Simulation summary

Fe_5 cluster on TiN(111) with O at 100% of the next-layer N sites, most stable cluster geometry obtained, surface reaction not included; r2SCAN+rVV10 (remark: this method missed its lab check; a larger cell may hold a lower, longer shape; rests on an intact structure that is metastable against reacting with the surface; an idealized termination); dissociation energy into adsorbed 3-atom and 2-atom clusters 1.48 eV